DFT results

Task: estimate the LDA on r2SCAN+rVV10 geometries result for a free-standing θ-Al2O3(-201) slab (C2/m) with 6 cation layers (Miller indices referred to a 11.8 × 2.9 × 5.6 Å cell, 2×1 surface cell, 2 H2O adsorbed per 41 Å² cell on each surface) (remark: not checked against measurements).
Answer: relative energy (bulk R-3c corundum plus free H2O at 0 K taken as zero) 92.0 meV per cation and energy above α (corundum, R-3c) of the parent bulk crystal 127.8 meV per cation